| Compound | Space group | System | Method | Remark | Result |
|---|---|---|---|---|---|
| AgP2BiS6 | - | Pb_P (site 1 of 2) in a sheet, 1 out of 6 | r2SCAN | doubtful | work function 6.18 eV |
| NbWS2Te2 | - | Ta_Nb in a sheet, 25% Ta doping | PBEsol | doubtful | work function 4.85 eV |
| CdInAlO4 | R3m | - | PBEsol | without LO-TO splitting | top optical phonon 672 cm⁻¹ |
| platinum | - | (111)-oriented film, ≈14-Å-thick layer | PBEsol | - | work function 5.85 eV |